C₁₄H₂₀Cl₄N₂O₄U (P1̄)
functional: r2SCAN+rVV10
single-crystal elastic constant C44: 6.0 GPa
single-crystal elastic constant C55: 9.5 GPa
single-crystal elastic constant C66: 10.7 GPa
single-crystal elastic constant C14: 2.6 GPa
single-crystal elastic constant C15: -2.0 GPa
single-crystal elastic constant C16: -6.6 GPa

yttrium indium sulfide (YIn₃S₆) (P2₁/m)
functional: DFT-r2SCAN
single-crystal elastic constant C44: 20.6 GPa
single-crystal elastic constant C55: 33.2 GPa
single-crystal elastic constant C66: 34.6 GPa
single-crystal elastic constant C15: 6.1 GPa
single-crystal elastic constant C25: 2.2 GPa
single-crystal elastic constant C35: 7.4 GPa

Mo-Ni-Pt compound MoNiPt₆ (P4/mmm)
functional: DFT-r2SCAN
single-crystal elastic constant C11: 362 GPa
single-crystal elastic constant C12: 208 GPa
single-crystal elastic constant C13: 209 GPa
single-crystal elastic constant C33: 338 GPa
single-crystal elastic constant C44: 123 GPa
single-crystal elastic constant C66: 122 GPa

α-Ga₄GeO₈
functional: DFT-r2SCAN
single-crystal elastic constant C46: -6.3 GPa

gadolinium tantalum oxide (GdTaO₄) (I4₁/a)
functional: DFT-r2SCAN
remark: elastically unstable
single-crystal elastic constant C16: -67.2 GPa

F₅OV₂ (P1)
functional: r2SCAN+U
single-crystal elastic constant C11: 119 GPa
single-crystal elastic constant C12: -3.1 GPa
single-crystal elastic constant C13: 35.6 GPa
single-crystal elastic constant C22: 146 GPa
single-crystal elastic constant C23: -38.4 GPa
single-crystal elastic constant C33: 76.8 GPa

Mg-Zn compound Mg₅Zn (Cm)
functional: DFT-r2SCAN
single-crystal elastic constant C11: 69.2 GPa
single-crystal elastic constant C12: 28.9 GPa
single-crystal elastic constant C13: 30.6 GPa
single-crystal elastic constant C22: 59.1 GPa
single-crystal elastic constant C23: 39.8 GPa
single-crystal elastic constant C33: 60.6 GPa

PdSnTe3 (C2/m)
functional: r2SCAN+rVV10
single-crystal elastic constant C44: 17.6 GPa
single-crystal elastic constant C55: 7.3 GPa
single-crystal elastic constant C66: 8.0 GPa
single-crystal elastic constant C15: 1.6 GPa
single-crystal elastic constant C25: 0.0 GPa
single-crystal elastic constant C35: 1.2 GPa

Ca-Mg-Au compound CaMg₄Au₂ (P4₂/mnm)
functional: DFT-r2SCAN
single-crystal elastic constant C11: 71.3 GPa
single-crystal elastic constant C12: 38.1 GPa
single-crystal elastic constant C13: 53.3 GPa
single-crystal elastic constant C33: 76.4 GPa
single-crystal elastic constant C44: 36.4 GPa
single-crystal elastic constant C66: 25.8 GPa

lanthanum silver zinc arsenide (LaAgZnAs₂) (P3m1)
functional: DFT-r2SCAN
single-crystal elastic constant C11: 129 GPa
single-crystal elastic constant C12: 45.5 GPa
single-crystal elastic constant C13: 46.6 GPa
single-crystal elastic constant C33: 128 GPa
single-crystal elastic constant C44: 4.2 GPa
single-crystal elastic constant C14: -2.0 GPa

Sc-Ta-Co compound ScTaCo₄ (F4̄3m)
functional: DFT-r2SCAN
single-crystal elastic constant C11: 271 GPa
single-crystal elastic constant C12: 141 GPa
single-crystal elastic constant C44: 96.3 GPa

samarium chromium carbide (Sm₂Cr₂C₃) (C2/m)
functional: DFT-r2SCAN
single-crystal elastic constant C11: 233 GPa
single-crystal elastic constant C12: 93.9 GPa
single-crystal elastic constant C13: 98.0 GPa
single-crystal elastic constant C22: 219 GPa
single-crystal elastic constant C23: 106 GPa
single-crystal elastic constant C33: 263 GPa

BaY5Bi6 (C2/m)
functional: r2SCAN+rVV10
single-crystal elastic constant C44: 42.8 GPa
single-crystal elastic constant C55: 42.1 GPa
single-crystal elastic constant C66: 29.0 GPa
single-crystal elastic constant C15: -18.7 GPa
single-crystal elastic constant C25: 19.4 GPa
single-crystal elastic constant C35: -0.1 GPa

MgTi2Fe8Ga (R3m)
functional: DFT-r2SCAN
single-crystal elastic constant C11: 228 GPa
single-crystal elastic constant C12: 59.0 GPa
single-crystal elastic constant C13: 49.6 GPa
single-crystal elastic constant C33: 238 GPa
single-crystal elastic constant C44: 75.4 GPa
single-crystal elastic constant C14: -13.4 GPa

β-C₂O₄Zn
functional: DFT-r2SCAN
single-crystal elastic constant C44: 59.3 GPa
single-crystal elastic constant C55: 33.2 GPa
single-crystal elastic constant C66: 26.5 GPa
single-crystal elastic constant C15: 25.4 GPa
single-crystal elastic constant C25: 2.7 GPa
single-crystal elastic constant C35: 5.4 GPa

C7H6HgI2N2 (P21/c)
functional: r2SCAN+rVV10
single-crystal elastic constant C46: 2.2 GPa

HO₃Te (Pna2₁)
functional: r2SCAN+rVV10
single-crystal elastic constant C44: 33.2 GPa
single-crystal elastic constant C55: 33.3 GPa
single-crystal elastic constant C66: 33.9 GPa

Nb-W compound NbW₂ (Fmmm)
functional: DFT-r2SCAN
single-crystal elastic constant C11: 457 GPa
single-crystal elastic constant C12: 172 GPa
single-crystal elastic constant C13: 175 GPa
single-crystal elastic constant C22: 408 GPa
single-crystal elastic constant C23: 218 GPa
single-crystal elastic constant C33: 409 GPa

CrTeI (Pmmn)
functional: r2SCAN+rVV10
single-crystal elastic constant C44: 13.3 GPa
single-crystal elastic constant C55: 17.4 GPa
single-crystal elastic constant C66: 19.9 GPa

C₁₄H₁₉NO (Pc)
functional: r2SCAN+rVV10
single-crystal elastic constant C11: 15.8 GPa
single-crystal elastic constant C12: 9.7 GPa
single-crystal elastic constant C13: 10.1 GPa
single-crystal elastic constant C22: 16.1 GPa
single-crystal elastic constant C23: 13.5 GPa
single-crystal elastic constant C33: 21.0 GPa

Nb9O21(PO4) (C2)
functional: DFT-r2SCAN
single-crystal elastic constant C44: 53.1 GPa
single-crystal elastic constant C55: 100 GPa
single-crystal elastic constant C66: 53.2 GPa
single-crystal elastic constant C15: -61.8 GPa
single-crystal elastic constant C25: -0.2 GPa
single-crystal elastic constant C35: 61.0 GPa

monoclinic HoKO₈W₂
functional: DFT-r2SCAN
single-crystal elastic constant C44: 63.1 GPa
single-crystal elastic constant C55: 60.1 GPa
single-crystal elastic constant C66: 35.2 GPa
single-crystal elastic constant C15: -4.2 GPa
single-crystal elastic constant C25: 10.9 GPa
single-crystal elastic constant C35: 22.0 GPa

rocksalt CdS (Fm3̄m)
functional: DFT-r2SCAN
single-crystal elastic constant C11: 137 GPa
single-crystal elastic constant C12: 55.2 GPa
single-crystal elastic constant C44: 37.3 GPa

Ba5SnGe2 (I4/mcm)
functional: DFT-r2SCAN
single-crystal elastic constant C11: 47.1 GPa
single-crystal elastic constant C12: 17.5 GPa
single-crystal elastic constant C13: 16.8 GPa
single-crystal elastic constant C33: 36.4 GPa
single-crystal elastic constant C44: 18.0 GPa
single-crystal elastic constant C66: 20.8 GPa